{"compound": "thermal ALD of IrAl on Al/Ir-terminated IrAl(110) from Ir(EtCp)(cod), then AlCl3, then H2", "system": "doses: 10 Pa for 2 s then 100 Pa for 10 s then 100 Pa for 10 s, with 5 s purges, cod: 1,5-cyclooctadiene", "method": "a mean-field microkinetic model on rev-vdW-DF2 (worse than guessing on published processes)", "remark": "this model missed its lab check; the model has no sink for the precursor's carbon, so any that stays limits growth; no growth of IrAl; that may be false, as this functional puts deposition too far uphill", "net Al deposition per ALD cycle at 100 °C [atoms/nm²]": 0.00, "net Ir deposition per ALD cycle at 100 °C [atoms/nm²]": 0.00, "net Al deposition per ALD cycle at 300 °C [atoms/nm²]": 0.0094, "net Ir deposition per ALD cycle at 300 °C [atoms/nm²]": 0.0094}
{"compound": "thermal NiAl ALD on Al-terminated NiAl(100) with Ni(iPr2DAD)2 as the nickel source and Al(CH3)3 as the subsequent co-reactant", "system": "doses: 10 Pa for 2 s then 100 Pa for 10 s, with 5 s purges, iPr-dad: 1,4-diisopropyl-1,4-diazabutadiene", "method": "a mean-field microkinetic model on rev-vdW-DF2 (worse than guessing on published processes)", "remark": "this model missed its lab check; the model has no sink for the precursor's carbon, so any that stays limits growth; no growth of NiAl, with solid C favoured; that may be false, as this functional puts deposition too far uphill; not yet steady", "net Al deposition per ALD cycle at 200 °C [atoms/nm²]": 0.010, "net Ni deposition per ALD cycle at 200 °C [atoms/nm²]": 0.010, "net Al deposition per ALD cycle at 300 °C [atoms/nm²]": 0.037, "net Ni deposition per ALD cycle at 300 °C [atoms/nm²]": 0.00}